Relaxed structures from a DFT study of the ligand transfer Cl* + Hacac → acac* + HCl, which hands acac to a top Cu atom (originally bonded to 3 Cl) on CuCl(110)

They can include metastable forms and reference structures, such as a clean host or a free molecule. Learned potentials proposed many of the starting structures, and made any amorphous part.

A slab (C5Cl40Cu40H8O2), relaxed in r2SCAN+rVV10 with the first 32 atoms held:
95
Lattice="13.0353 0 0 -4.3451 12.2898 0 0 0 27.5" pbc="T T F"
Cl 12.092 0.632 6
Cl 7.573 3.756 6.148
Cl -0.889 9.803 6.06
Cl 0.627 3.82 6.333
Cl 3.107 6.953 6.313
Cl 5.099 0.715 6.448
Cl 9.608 7.147 6.45
Cl 5.309 10.296 6.463
Cu 8.016 5.711 7.099
Cu 1.366 5.764 7.077
Cu 10.294 0.225 7.222
Cu 11.758 2.483 7.181
Cu 5.871 2.699 7.224
Cu 3.611 8.974 7.188
Cu -2.691 9.455 7.328
Cu -1.094 11.67 7.266
Cu 2.145 3.43 7.918
Cu 6.045 8.844 7.964
Cu 6.531 0.424 8.143
Cu -1.965 7.074 8.071
Cl 1.945 0.923 8.221
Cl 4.275 4.064 8.2
Cu 4.342 6.754 8.201
Cu 12.612 0.35 8.257
Cu 8.169 3.28 8.26
Cl 10.572 4.003 8.264
Cu -0.366 9.421 8.283
Cl 8.449 10.142 8.255
Cl 1.986 10.181 8.281
Cl 8.697 0.835 8.622
Cl 6.624 6.789 8.587
Cl 0.17 7.002 8.607
Cu 11.814 2.804 9.705
Cu 5.56 2.964 9.721
Cu 3.25 9.056 9.786
Cu -3.233 9.271 9.863
Cu -1.263 12.172 9.859
Cl 1 3.743 10.048
Cl 5.436 9.872 10.147
Cl 5.332 0.72 10.194
Cl 9.833 6.951 10.201
Cl 3.255 6.829 10.278
Cl 11.907 0.649 10.385
Cl 7.613 3.806 10.371
Cl -1.068 9.964 10.393
Cu 1.1 5.962 10.677
Cu 5.356 12.061 10.684
Cu 7.841 6.072 10.853
Cl 4.454 3.686 11.9
Cl 11.044 3.786 11.898
Cl 2.202 10.032 11.885
Cl 8.611 9.993 11.917
Cl 2.26 0.771 11.987
Cu 2.18 3.805 12.017
Cu 6.179 0.341 12.238
Cl 8.545 0.922 12.238
Cl -0.235 7.01 12.219
Cu 6.268 9.417 12.225
Cu 10.288 5.949 12.277
Cl 6.294 6.951 12.261
Cu 0.172 0.107 12.437
Cu 3.976 5.844 12.412
Cu 0.062 9.343 12.438
Cu 8.922 3.637 12.501
Cu 1.518 5.933 13.214
Cu 3.875 9.47 13.203
Cu 5.395 11.612 13.221
Cu 3.904 0.007 13.284
Cu -0.624 2.492 13.298
Cu -2.903 9.158 13.314
Cu 7.981 5.823 13.414
Cu 5.157 2.258 13.575
Cl 11.72 0.55 14.048
Cl 1.012 3.84 13.976
Cl 3.161 7.236 13.982
Cl 7.378 3.762 14.062
Cl 9.699 7.09 14.144
Cl -1.131 10.18 14.153
Cl 5.681 9.766 14.443
Cl 5.803 0.281 14.473
H 2.593 1.63 15.147
O 4.478 3.402 15.11
H 5.182 4.805 15.474
C 3.575 3.32 15.997
O 5.184 5.634 16.038
C 2.806 2.047 16.134
H 3.433 1.325 16.667
H 1.877 2.182 16.684
C 4.154 5.53 16.846
C 3.348 4.411 16.87
H 3.761 7.583 17.086
H 2.536 4.366 17.58
C 3.954 6.712 17.717
H 4.869 6.919 18.275
H 3.124 6.57 18.404

A slab (C5Cl40Cu40H8O2), relaxed in r2SCAN+rVV10 with the first 32 atoms held:
95
Lattice="13.0353 0 0 -4.3451 12.2898 0 0 0 27.5" pbc="T T F"
Cl 12.092 0.632 6
Cl 7.573 3.756 6.148
Cl -0.889 9.803 6.06
Cl 0.627 3.82 6.333
Cl 3.107 6.953 6.313
Cl 5.099 0.715 6.448
Cl 9.608 7.147 6.45
Cl 5.309 10.296 6.463
Cu 8.016 5.711 7.099
Cu 1.366 5.764 7.077
Cu 10.294 0.225 7.222
Cu 11.758 2.483 7.181
Cu 5.871 2.699 7.224
Cu 3.611 8.974 7.188
Cu -2.691 9.455 7.328
Cu -1.094 11.67 7.266
Cu 2.145 3.43 7.918
Cu 6.045 8.844 7.964
Cu 6.531 0.424 8.143
Cu -1.965 7.074 8.071
Cl 1.945 0.923 8.221
Cl 4.275 4.064 8.2
Cu 4.342 6.754 8.201
Cu 12.612 0.35 8.257
Cu 8.169 3.28 8.26
Cl 10.572 4.003 8.264
Cu -0.366 9.421 8.283
Cl 8.449 10.142 8.255
Cl 1.986 10.181 8.281
Cl 8.697 0.835 8.622
Cl 6.624 6.789 8.587
Cl 0.17 7.002 8.607
Cu 11.798 2.8 9.724
Cu 5.504 2.891 9.727
Cu 3.291 8.989 9.705
Cu -3.199 9.338 9.859
Cu -1.207 12.196 9.854
Cl 0.972 3.751 10.017
Cl 5.425 9.904 10.131
Cl 5.348 0.681 10.236
Cl 9.86 6.974 10.181
Cl 3.263 6.809 10.291
Cl 11.842 0.634 10.371
Cl 7.573 3.81 10.374
Cl -1.048 9.967 10.395
Cu 1.095 5.945 10.69
Cu 5.268 12.095 10.73
Cu 7.857 6.084 10.786
Cl 4.284 3.71 11.795
Cl 2.202 0.844 11.916
Cl 11.095 3.889 11.905
Cl 2.301 9.946 11.887
Cl 8.638 9.978 11.946
Cu 1.892 3.515 12.076
Cl 6.348 7.001 12.247
Cl -0.147 7.075 12.238
Cu 6.288 9.485 12.185
Cl 8.403 0.825 12.312
Cu 8.935 4.03 12.339
Cu 10.552 6.267 12.264
Cu 0.13 0.283 12.425
Cu 1.747 12.149 12.38
Cu 3.956 5.775 12.504
Cu 0.192 9.733 12.555
Cu 1.492 5.802 13.203
Cu 9.719 8.557 13.233
Cu -0.567 2.616 13.287
Cu 8.226 6.322 13.293
Cu 3.963 9.362 13.254
Cu 5.378 11.612 13.255
Cu -0.649 12.009 13.337
Cu 5.397 3.49 13.755
Cl 11.67 0.657 14.008
Cl 3.153 7.192 14
Cl -1.445 10.02 14.011
Cl 5.299 1.041 14.111
Cl 7.564 4.094 14.062
Cl 1.114 3.797 14.175
Cl 5.785 9.772 14.448
Cl 10.06 6.795 14.5
H 5.541 6.094 15.199
O 4.376 3.8 15.435
H 3.297 2.742 16.033
C 5.362 5.821 16.239
C 4.371 4.71 16.319
H 6.311 5.463 16.652
O 2.649 2.514 16.762
H 5.043 6.695 16.803
C 3.463 4.631 17.404
C 2.643 3.539 17.583
H 3.43 5.433 18.126
H 0.674 3.309 18.306
C 1.685 3.403 18.707
H 1.895 2.485 19.259
H 1.729 4.256 19.378
